Computed values

Q: What does r2SCAN+D3(BJ)-ATM give for a (110) slab of Rb2Cd2SSe2 (C2/m) (slab thickness = 4.1 Å)?
A: The ionization energy is 4.45 eV.

Task: estimate the DFT (LDA) result for PbCd5S2Se4 (Cm).
Answer: calculated widest gap near the Fermi level 0.594 eV and calculated gap between filled and empty levels 0.594 eV

Q: What does SCAN give for Ir2PbGe (Pmc2_1)?
A: The density of states within about 0.4 eV of the Fermi level is 0.502 states/eV per atom.

Q: What does DFT-PBEsol give for a (010) slab of ScNiGa2 (Cmcm) (slab thickness = 9.5 Å)?
A: The surface energy is 1.49 J/m2.

Q: What does HISS give for a slab model of the (100) surface of Ti2RuSi2 (~9 Å thick, indexed on the ordered crystal's axes)?
A: The work function is 4.43 eV.

Q: What does rMS-RPBEl give for Lu2Hf4C3N3 (P2/m) (remark: doubtful: it includes the strain energy of another functional's geometry)?
A: The formation energy is -1.30 eV/atom.

Q: What does optB88-vdW give for Co_Mn in ordered Zr0.5Ti1.5Mn (P4/mmm) (25% Co doping)?
A: The density of states within about 0.4 eV of the Fermi level is 1.034 states/eV per atom.

Task: estimate the DFT-r2SCAN result for Ag7Cu2 (C2/m) (remark: doubtful).
Answer: density of states within about 0.4 eV of the Fermi level 0.249 states/eV per atom

Task: estimate the r2SCAN+D3(BJ) result for the (010) surface of InAl2Sb3 (Cc) (6.7 Å film).
Answer: ionization energy 5.00 eV

Task: estimate the DFT-PBEsol result for PdNi4 (I4/mmm) (remark: without LO-TO splitting).
Answer: highest zone-center phonon frequency 284 cm-1

Task: estimate the DFT-HSE06 result for Zr2V2Cu3AgGa8 (Fmm2).
Answer: calculated band gap 0.00 eV

Task: estimate the DFT-HSE06 result for Zn_Cu in Hf4CuGaC2 (P-6m2) (1 out of 4) (remark: doubtful: it includes the strain energy of another functional's geometry).
Answer: substitution energy -0.53 eV

Q: What does r2SCAN+D3(BJ) give for a 2D form of TaW4S8Se2 (Cm) (1L)?
A: The density of states within about 0.2 eV of the Fermi level is 0.220 states/eV per atom.

Q: What does DFT-r2SCAN give for a (10-10) slab of tantalum arsenide (TaAs) (P6_3/mmc) (slab thickness = 11.6 Å)?
A: The work function is 4.45 eV.

Task: estimate the DFT-PBEsol result for InAlN2 (Pna21).
Answer: volume 12.7 Å³/atom

Q: What does DFT-PBEsol give for PdAuSnSb (P3m1)?
A: The elastic constant C13 is 74.79 GPa, the elastic constant C33 is 188.1 GPa, the elastic constant C44 is 33.65 GPa, the Poisson's ratio (Hill average) is 0.370, the longitudinal speed of sound in a polycrystal is 3.711 km/s and the transverse speed of sound in a polycrystal is 1.684 km/s.